SevenNet-l3i5 (machine-learned potential) gives zinc-blende BP (F-43m) an energy difference ΔE with respect to the wurtzite phase of -4.12 meV/atom.